Calculated properties

Within DD-PBE0 on HSE06 geometries, La on Zr's site next to interstitial H in monoclinic ZrO2 in P21/c (charge +1, spin 1/2, about C1 symmetry, nucleus: Zr with 7 O at 2.03 to 2.32 Å, 3.95 Å from the atom with the most spin) (remark: a lower, rearranged state exists; the isotropic part is numerically unsure by about 3 MHz; the isotropic part lacks core polarization) is found to have an isotropic component of the ⁹¹Zr hyperfine tensor of -7.62 MHz. A C_O-W_Hf pair in ordered Hf0.5Zr0.5O2 in Pc (polar orthorhombic phase, Hf and Zr in alternate (001) planes, charge -1, spin 1/2, on the O site with 1 Hf and 2 Zr at a mean 2.11 Å, about C1 symmetry, nucleus: Zr with 6 O at 2.10 to 2.28 Å and 1 C at 2.15 Å, 3.53 Å from the atom with the most spin) was studied in HSE06 hybrid DFT (remark: hardly checked against measurements for such a metal; the isotropic part is numerically unsure by about 3 MHz; the isotropic part lacks core polarization), where its isotropic component of the ⁹¹Zr hyperfine tensor equals 8.14 MHz.